DFT results

r²SCAN gives VCo [Pm-3m] a calculated density of 7.57 g/cm³, an energy relative to competing phases of -48 meV atom⁻¹, a cohesive energy of the solid of 4.85 eV atom⁻¹ and a density of states at the Fermi energy of 0.42 per eV per atom. r²SCAN predicts that intermetallic Fe$_4$Ni [#69] has a calculated density of 8.13 g/cm³, an energy relative to competing phases of 36 meV atom⁻¹, a cohesive energy of the solid of 4.68 eV atom⁻¹ and a density of states at the Fermi energy of 0.77 per eV per atom. r²SCAN gives intermetallic LaHf$_2$Ir$_2$ [#139] a calculated density of 13.04 g/cm³, an energy relative to competing phases of -15 meV atom⁻¹, a cohesive energy of the solid of 7.08 eV atom⁻¹ and a density of states at the Fermi energy of 0.84 per eV per atom. r2SCAN+rVV10 gives intermetallic NiRu$_3$Ga$_4$ [#229] a calculated density of 10.22 g/cm³, an energy relative to competing phases of 13 meV atom⁻¹, a cohesive energy of the solid of 5.03 eV atom⁻¹ and a density of states at the Fermi energy of 0.47 per eV per atom. r²SCAN gives intermetallic Sm$_3$Mg$_4$Ga$_4$ [#71] a calculated density of 5.57 g/cm³, an energy relative to competing phases of 10 meV atom⁻¹ and a density of states at the Fermi energy of 0.28 per eV per atom. r2SCAN+rVV10 predicts that the indium aluminum phosphide In$_2$AlP$_3$ [#44] has a calculated density of 4.10 g/cm³, an energy relative to competing phases of 6 meV atom⁻¹ and a cohesive energy of the solid of 3.76 eV atom⁻¹. r²SCAN predicts that cubic praseodymium palladium oxide PrPd3O4 [No. 223] has a calculated density of 8.51 g/cm³, an energy relative to competing phases of 35 meV atom⁻¹ and a density of states at the Fermi energy of 0.39 per eV per atom. r2SCAN+rVV10 predicts that AgAsSe [#62] has a calculated density of 5.78 g/cm³, an energy relative to competing phases of 48 meV atom⁻¹, a cohesive energy of the solid of 3.04 eV atom⁻¹ and a density of states at the Fermi energy of 0.08 per eV per atom. r²SCAN predicts that ScNiAl2 [Cmcm] has a calculated density of 4.15 g/cm³, an energy relative to competing phases of -51 meV atom⁻¹, a cohesive energy of the solid of 4.65 eV atom⁻¹ and a density of states at the Fermi energy of 0.40 per eV per atom. r²SCAN gives BaPdSi [P213] a calculated density of 6.00 g/cm³, an energy relative to competing phases of -108 meV atom⁻¹, a cohesive energy of the solid of 4.41 eV atom⁻¹ and a density of states at the Fermi energy of 0.22 per eV per atom. r²SCAN gives the yttrium beryllium oxide Y$_2$BeO$_4$ [#62] a calculated density of 4.58 g/cm³, an energy relative to competing phases of 29 meV atom⁻¹ and a cohesive energy of the solid of 6.93 eV atom⁻¹. r²SCAN gives Li$_3$Nb$_3$TeO$_{12}$ [#146] a calculated density of 4.95 g/cm³, an energy relative to competing phases of 13 meV atom⁻¹ and a cohesive energy of the solid of 5.59 eV atom⁻¹.